compound & symmetry & method & maximum local moment m_max [μB] & saturation magnetic polarisation J_s [T] & E(lowest non-FM order) − E(FM) [meV per magnetic atom] & lab value \\
\hline
rhombohedral Cr3FeMn2O8 & #166 & r²SCAN+U & 4.00 & 0.00 & -66 & MnFe0.5Cr1.5O4 (alloy, Fd-3m): saturation moment per atom 0.11 μB \\